First-principles data

Calculations on a neutral W-on-Si antisite (3-fold site) in WRuSi in P31m (27-atom cell) with r2SCAN (remark: doubtful: the average over energy may be far from the value at the Fermi level itself, and can even change the other way) yield a density of states within about 0.4 eV of the Fermi level of 0.717 states/eV per atom. With PBEsol, we obtain for the (100) face of orthorhombic GaNi₂Sb in Pmn2₁ (5.5 Å slab) a work function of 4.75 eV. With PBE0@PBE, we obtain for the (11-20) surface of Ge3SSeTe in P3m1 (9.9 Å film) a calculated band gap of 1.55 eV. Calculations on SrCaTi2O6 in I-42m with PBE yield a volume of 11.8 Å³/atom. With SevenNet-l3i5 (machine-learned potential), we obtain for CsRb3K2Br6 in Cmmm a transverse speed of sound in a polycrystal of 1.238 km/s and an elastic Debye temperature of 124.2 K. With PET-OMAD-S (machine-learned potential), we obtain for the (110) face of cubic Nb₃Ta in Fm-3m (11.7 Å slab) a surface energy of 2.19 J/m2. With PBEsol, we obtain for the (100) face of orthorhombic O₄TiW in Pmn2₁ (5.7 Å slab) a calculated smallest direct gap of 0.348 eV. Calculations on the (110) surface of TiRuNiGa in P4mm (6.5 Å film) with PBE (remark: doubtful: it includes the strain energy of another functional's geometry) yield a surface energy of 1.55 J/m2. Calculations on Bi2OSe2 in P4/nmm with PBEsol yield a lattice constant a of 4.025 Å, a lattice constant c of 14.59 Å, a density of 8.317 g/cm³, a mean distance to the nearest neighbour of 2.584 Å and a shortest distance between two atoms of 2.360 Å. With PBE, we obtain for YGa2AlN4 in P2/m a volume of 10.9 Å³/atom. With PBE+D3(BJ), we obtain for NaO3 in I4/mcm a calculated band gap of 0.00 eV. Calculations on the Fᵢ⁰ defect in monoclinic GeN₄Si₂ in Pm (28-atom host supercell) with PBE+D3(BJ) yield a calculated widest gap near the Fermi level of 3.731 eV and a calculated gap between filled and empty levels of 0.000 eV. Calculations on the Va(Hg)⁰ defect (site 1 of 2) in orthorhombic GaHg₄O₈V in F222 (28-atom supercell, elemental reference states) with PBEsol yield a formation energy of 3.08 eV. With MACE-MPA-0 (machine-learned potential), we obtain for monoclinic Ge₂O₁₂SiSn₃ in P2 a shear modulus (Hill average) of 14.28 GPa, a Young's modulus (Hill average) of 35.15 GPa, a highest zone-centre vibration of the computed cell of 907.8 cm⁻¹, an energy of mixing from SnSiO4 and SnGeO4 in the P2 structure of 2.239 meV/atom, a Poisson's ratio (Hill average) of 0.231 and a longitudinal speed of sound in a polycrystal of 3.166 km/s. Calculations on the v(Ge)⁰ defect in rhombohedral Ge₃N₈Si₃ in R3 (28-atom host supercell) with PW91 yield a calculated widest gap near the Fermi level of 2.466 eV and a calculated gap between filled and empty levels of 0.000 eV. With AM05, we obtain for rhombohedral Pb₄Se₅Sn in R-3m (remark: doubtful: it includes the strain energy of another functional's geometry) a formation energy of -0.53 eV/atom. With PBEsol, we obtain for Sn3CdSeTe3 in Pmmm a volume of 28.7 Å³/atom. With PBEsol, we obtain for the (10-10) face of GaN (gallium nitride) (5.5 Å slab) a mean distance to the nearest neighbour of 1.843 Å, a distance between the film's outermost nuclei of 3.634 Å and a shortest distance between two atoms of 1.818 Å. Calculations on trigonal Ga₂SSe in P-3m1 with PBE+D3(BJ) yield a volume of 23.0 Å³/atom. With PBEsol, we obtain for B20-type manganese monogermanide a net magnetic moment of 0.95 μB/atom. In experiments on it, the saturation moment per atom is 0.95 μB (B20, in a saturating field, 5 K, approximate; field-induced technical saturation above about 13 T, helimagnet, magnetization curves). Calculations on the (010) face of monoclinic CeNa₂Se₄Y in C2/m (4.2 Å slab) with r2SCAN yield a net magnetic moment of 0.12 μB/atom. With PBEsol, we obtain for the Au(Ru) defect in cubic Ru (ruthenium) in Fm-3m (1 out of 27) a substitution energy of 0.54 eV. With r2SCAN, we obtain for tetragonal NbSe₈Ta in P422 a volume of 22.9 Å³/atom. With HSE06, we obtain for Sb substituting for W (site 1 of 4) in W2S3Se in Pmm2 (12.5% Sb) (remark: doubtful) a net spin moment of the cell of 0.500 μB and a largest spin moment on one atom of 0.121 μB. Calculations on a sheet of MnBi2Te4 in R-3m (1 layer) with LDA yield an ionization energy of 4.85 eV. With PBEsol, we obtain for the (010) surface of SnGe2Te3 in Cm (8.5 Å film) a mean distance to the nearest neighbour of 2.798 Å, a distance between the film's outermost nuclei of 6.605 Å and a shortest distance between two atoms of 2.758 Å. Calculations on the (11-20) face of rhombohedral AsHg₂I in R3m (8.9 Å slab) with PBE yield a calculated band gap of 1.33 eV. Calculations on Ge4SnSiN8 in R3m with vdW-DF-C09 yield a calculated band gap of 1.26 eV. With mBJ, we obtain for rhombohedral Mg₂SeTe in R-3m a hole mass (harmonic mean over directions) of 0.381 m_e. Calculations on the (100) face of orthorhombic AlInN₂ in Pna2₁ (11.4 Å slab) with LDA yield an ionization energy of 5.53 eV. Calculations on orthorhombic N₂Na₃O₆P in Imm2 with r2SCAN yield a mean electron effective mass of 2.26 m_e. With rVV10, we obtain for a 2D sheet of orthorhombic GeSe₂Sn in Pmc2₁ (2-layer slab) a cleavage energy of 0.55 J/m2.